tetragonal Ti₄VN₄ (I4/m) by LDA (remark: doubtful: it includes the strain energy of another functional's geometry) → ΔH_f -1.94 eV atom⁻¹